Computed values

compound, symmetry, functional, result
PbRe2O8 (lead(II) perrhenate), P31m, r2SCAN, O 2p electron count per atom (filled states) 4.7; centre of gravity of the occupied O 2p states with respect to the top of the valence band -2.22 eV
La2YSi2, P4/mbm, r2SCAN, C11 121 GPa; C12 38.1 GPa; C13 43.4 GPa; C33 115 GPa; C44 57.8 GPa; C66 38.5 GPa
BaPtZn2Sn, I4mm, r2SCAN, ρλ figure of merit along the worst transport axis 23.5 ×10⁻¹⁶ Ω m²
Mg4Sn5, I4/mmm, r2SCAN, Sn 5s PDOS at EF (states/eV/Sn atom) 0.074; Sn 5p PDOS at EF (states/eV/Sn atom) 0.52